| Formula | Space group | Case | Theory | Remark | Result |
|---|---|---|---|---|---|
| C54-type TiSi2(001), clean and reconstructed, after I adsorption at 11.5 nm⁻² | - | removal of one surface atom as TiI(g), 1.57 nm² cell | RPBE//r²SCAN+rVV10 | not checked against measurements; a rebuilt layer, which a real surface needn't reach; an upper bound | energy cost of removal at the easiest site found, with any ligands abstracted from the surface 4.70 eV |
| S vacancy with added F near the interface of h-BN on monolayer MoS2 | - | 1.5 Å into the monolayer MoS2 from interface 1 | HSE06+D3(BJ) | one site in one model; this method missed its lab check | Fermi-contact term A_iso for Mo-95, atom of highest spin density, q = 0 56.4 MHz |
| monoclinic HfO2 | P21/c | Ca on Hf's site next to interstitial H, net spin 1 μB at charge +2 and 0 μB at charge +1 | HISS | the same atoms are lower as another defect; the host also self-traps holes; from an extrapolated curve; such barriers missed their lab check, and real ones can be far lower | classical hole capture barrier at charge +1 from the configuration coordinate diagram 0.07 eV; hole capture barrier from Marcus theory (initial charge state +1) 0.07 eV |
| bare GaAs(110) slab | - | etch step *GaCl2 + HCl(g) → *GaCl2-Cl + H (on 1 As), where Cl is shared with Ga (HCl splitting its H-Cl bond; once the site has reacted with 2 HCl), 1.35 nm² cell | transition-state theory on r²SCAN+rVV10 | not checked against measurements; the molecule first splits at other atoms | base-10 logarithm of the reaction rate in s⁻¹ per unoccupied site, starting from the gaseous reactant at 1 Torr and 250 °C 3.9; base-10 logarithm of the reaction rate in s⁻¹ per unoccupied site, starting from the gaseous reactant at 1 Torr and 600 °C 3.5; common logarithm of the rate constant in s⁻¹ at 25 °C for barrier crossing from an intermediate -5.0; common logarithm of the rate constant in s⁻¹ at 250 °C for barrier crossing from an intermediate 2.7; common logarithm of the rate constant in s⁻¹ at 600 °C for barrier crossing from an intermediate 6.8 |
| β-Si3N4(0001) with respective NH2 and NH surface densities of 6.0 and 6.0 nm⁻² | - | reaction Si-N-H* + TaCl5 → Si-N-TaCl4* + HCl (next cycle's ligand exchange; following N-H* + SiCl4 → N-SiCl3* + HCl and then N-SiCl3* + NH3 → N-SiCl2(NH2)* + HCl and then N-SiCl2(NH2)* + NH3 → N-SiCl(NH2)2* + HCl and then N-SiCl(NH2)2* + NH3 → N-Si(NH2)3* + HCl; the grafted Si is bonded to one NH of the surface), 1.50 nm² cell | HSE06-D3(BJ)//r²SCAN+rVV10 with a ωB97M-V cluster correction | not checked against measurements | pre-reaction adsorption energy (negative = energetically favorable) -1.97 eV; reaction energy after byproduct desorption, relative to the separated reactants -0.89 eV; energy of reaction with all products still adsorbed, relative to the isolated reactants -1.21 eV; ΔE for desorption of the volatile product 0.33 eV |
| clean (10-10) face of GaN | - | reaction Ga(CH3)3(g) → Ga(CH3)2* + CH3* (dissociative adsorption; Ga(CH3)2 goes to the N atom and CH3 to the Ga atom) at two top atoms that face each other across a trough (bare Ga and bare N), 1.32 nm² cell | r²SCAN+rVV10 | - | q_B(reacting N, TS) -1.62 e; q_B(reacting C, TS) -0.47 e |
| Al3Ti | No. 139 | osmium impurity atoms dissolved, rich limits set by the pure elements or spontaneous vacancies, ignoring other compounds | optB86b-vdW on r²SCAN geometries | the same calculation in r2SCAN missed its lab check; this route is in doubt | equilibrium activation energy for diffusion by the Al vacancy mechanism, relative to its most stable site (Ti-rich limit) 2.76 eV; equilibrium activation energy Q for diffusion via Al vacancies in the Al-rich limit, measured from its lowest-energy site 4.85 eV |
| Si at the Σ3(111)[1-10] coherent twin boundary in fcc Al | - | substituting for Al, 1.21 solute atoms per nm² | PBEsol + Landauer transport | the same calculation in r2SCAN missed its lab check on pure metals' clean boundaries; the solute hardly binds there; the solute's site lies off the boundary plane; may not be converged | segregation-induced change in GB specific resistance 0.026 fΩ m²; resistance-area product 0.158 fΩ m²; average electron reflection coefficient 18.9 %; Landauer G/A 1.194 ×10¹⁵ S/m² |
| YCl2 + iPr⁺ fragmentation channel of gaseous Y(iPr)Cl2 under electron impact, with 2 e⁻ outgoing | - | - | r²SCAN-D4//ωB97X-D3(BJ) | not checked against measurements | E_th (thermochemical, 0 K) 9.87 eV |
| HfZrO4 | Pc | La on Zr's site next to Sc on Hf's site, an ordered alloy, in its lowest form at each charge | DD-r²SCAN | the pair may not be bound; its two charges lie on unlike sites or axes; not checked against measurements | trap level E_t − E_v (0/−2) 1.58 eV; pressure coefficient of ε(0/-2) − E_V 6 meV/GPa; d[E_C − ε(0/-2)]/dP 8 meV/GPa |
| polar orthorhombic (Pca21) HfO2 with La on 6.25% of the cation sites and compensating vacancies on 1.56% of the O sites | - | clamped to the polar phase's (001) plane at -3% biaxial strain, in its own lowest orientation, one quasi-random Hf30La2O63 cell | LDA | not checked against measurements | shortest pseudocubic lattice parameter 4.853 Å; intermediate pseudocubic lattice parameter 5.055 Å; longest cell edge in the pseudocubic setting 5.272 Å |
| Mo substituting for Co at the coincidence interface of Si-terminated CoSi2(111) with β-Si3N4(0001) | - | one solute atom per 0.49 nm², matched at 4:1 surface cells, rotated by 0°, Si3N4 strained by -1.2% and -1.2% | r²SCAN | this method missed its lab check; an idealized interface, with no sites tried inside the Si3N4; depends on the coverage, as the cell is narrow; the fracture surfaces are metastable | Rice-Wang strengthening energy per solute atom (positive = strengthening, negative = embrittling), solute remaining on the CoSi2 surface 0.47 eV; solute-induced change in the work of separation per unit area, with the solute left on the CoSi2 fracture surface 0.15 J m-2 |